orthorhombic Gd3GaO6 (Cmc2_1) was studied in HSE06 hybrid DFT, where its calculated band gap equals 5.31 eV. Within r2SCAN meta-GGA, hexagonal Zr2Fe3Al (P6_3/mmc) is found to have a largest atomic moment of 2.34 μB, a magnetisation of 0.00 T, a size of the spin polarisation at Fermi level of 0.0 % and a lead of parallel spins over the best other order of -15 meV per magnetic atom. Within G0W0 with the Bethe-Salpeter equation (from r²SCAN), palmierite-type Ba3Nb2O8 (R-3m) is found to have a calculated optical gap by G0W0 and the Bethe-Salpeter equation of 5.73 eV, an energy of the lowest direct exciton by G0W0 and the Bethe-Salpeter equation of 5.81 eV and a calculated binding energy of the exciton that the optical gap counts of 0.90 eV. Within r²SCAN+rVV10, monoclinic selenium dioxide (SeO2) (Pm) is found to have a magnetic moment of 0.00 μB per atom.